[rev-vdW-DF2] AlH2(acac) adsorbed on Al-terminated θ-CuAl2(001), acac: acetylacetonate (remark: the surface itself rearranges): longest Al-H bond length within the adsorbate = 1.65 Å